| Compound | Case | Theory | Remark | ΔE, separated reactants → adsorbed products [eV] |
|---|---|---|---|---|
| bare Cu(111) | reaction tBuCOOH → O2CtBu* + H* (by O-H scission; tBuCOOH = pivalic acid), 0.88 nm² cell | RPBE//r²SCAN+rVV10 | not checked against measurements | 0.13 |